Np2PON (P3m1, trigonal) by r2SCAN meta-GGA -> P local moment -0.18 μ_B, O local moment -0.05 μ_B, N local moment -0.20 μ_B
Co-Ni-Pd compound Co6NiPd (C2/m, monoclinic) by r2SCAN meta-GGA -> Ni local moment 0.71 μ_B, Pd local moment 0.28 μ_B
Fr2VOF4·H2O (C2/c, monoclinic) by r²SCAN+U -> V local moment 0.74 μ_B
Mn-Pd-Pt compound Mn3Pd12Pt (P4/mmm, tetragonal) by r2SCAN meta-GGA -> Pt local moment 0.26 μ_B